Calculated properties

formula	space group	case	theory	remark	result
Nd₁₁Se₈S₈	P4̄	(001) face	RPBE	-	ΔE_N (RPBE) 0.71 eV
Ca2Ni3	R-3m	(0001) surface	RPBE	-	ΔE_N (RPBE) -0.07 eV
Ba₃Ca₂As₃	P6₃/mcm	(0001) face	RPBE	-	ΔE_N (RPBE) 0.33 eV
ScTiCo₂Si₂	P2₁/c	(011) face	RPBE	-	ΔE_N (RPBE) -1.08 eV
dimolybdenum phosphide	Pnnm	-	RPBE	-	ΔE_N (RPBE) -1.72 eV
WOs₂Ir	Cmcm	(001) face, slab: large	RPBE	-	ΔE_N (RPBE) -1.03 eV; ΔE_O (RPBE) -0.87 eV; RPBE adsorption energy of N relative to that of O -0.16 eV
Sc5GeSe5	C2/m	(010) surface	RPBE	-	ΔE_N (RPBE) 0.22 eV
Y₂Si₃	Cmcm	(131) face	RPBE	-	ΔE_N (RPBE) -0.98 eV
Co₄Ge	R3̄m	(101̄10) face	RPBE	-	ΔE_N (RPBE) -0.57 eV; ΔE_O (RPBE) -0.01 eV; RPBE adsorption energy of N relative to that of O -0.56 eV
Sr6PbGeO2	Cmcm	(121) surface	RPBE	-	ΔE_N (RPBE) 0.30 eV
NdNiIn	P-62m	(11-21) surface	RPBE	-	ΔE_N (RPBE) -0.67 eV
Ga₈Al₇Ge₂SiAs₁₄	Cm	(001) face	RPBE	-	ΔE_N (RPBE) 0.38 eV
LuNi4Ag	F-43m	(111) surface	RPBE	-	ΔE_N (RPBE) -0.67 eV
Al₂₃VTe₁₄S₂₂	P1	(010) face	RPBE	relaxed again to a volume 10% larger than its try's	ΔE_N (RPBE) 0.20 eV
Y₂Mg₂Si₂Te	R3̄m	(011̄5) face	RPBE	-	ΔE_N (RPBE) -0.12 eV
NaY₄GaS₄	I4/m	(001) face	RPBE	relaxed again to a volume 8% larger than its try's	ΔE_N (RPBE) -0.84 eV
ThCN	C2/m	-	RPBE	-	ΔE_N (RPBE) 0.14 eV
Tc₃N	P6₃22	(112̄1) face	RPBE	-	ΔE_N (RPBE) -0.90 eV
Fe₃Al₃Si₂	Pnna	(013) face	RPBE	-	ΔE_N (RPBE) -0.51 eV
YHfN₂	R3̄m	(101̄4) face	RPBE	-	ΔE_N (RPBE) 0.92 eV
BeAl₄As₄Te	Imm2	slab: large	RPBE	-	ΔE_N (RPBE) 0.82 eV
YIr3B	Cm	-	RPBE	-	ΔE_N (RPBE) -0.82 eV
LuRuAl	Cmcm	(110) surface	RPBE	-	ΔE_N (RPBE) -1.44 eV
Ce₃Ni₃Sb₄	I4̄3d	(110) face	RPBE	-	ΔE_N (RPBE) -0.52 eV
Y6RhSe5	C2/m	(10-1) surface	RPBE	-	ΔE_N (RPBE) -0.95 eV